First-principles data

At the PBEsol level, Fe2CoNi (P4/mmm) (+2% biaxial strain parallel to (001)) shows a strain normal to the (001) plane of -2.514 %. According to LDA, GeSc4Te7 (P-3m1) has a hole mass (harmonic mean over directions) of 0.393 m_e. At the PBEsol level, ordered Sn0.375Si0.625 (Pm) (at the lattice parameters of Ge3Si5) shows a theoretical band gap of 0.0 eV. According to PBEsol+D3, Zn3S2Se (P3m1) has a theoretical band gap of 1.3 eV. At the PBE level, antifluorite potassium hexabromorhenate(IV) (-1.2% biaxial strain parallel to (001)) (remark: not the ground state) shows a largest spin moment on one atom of 2.348 μB, an energy relative to the unstrained cell of 0.580 meV/atom and a mean in-plane stress, positive in tension of -0.214 GPa. At the PBEsol level, Y3Ag2HgMg3 (Amm2) shows a density of states within about 0.2 eV of the Fermi level of 1.014 states/eV per atom. According to PBEsol, In3GaSe4 (I-42m) (on the lattice of In3GaTe4) has a mean distance to the nearest neighbour of 2.735 Å and a mean distance from the Se site to its 2 nearest neighbours of 2.560 Å. At the CHGNet 0.3.0 (machine-learned potential) level, RuCoCuAl3 (Amm2) (-1.2% uniaxial deformation along [100]) shows a volume of 13 Å³ per atom.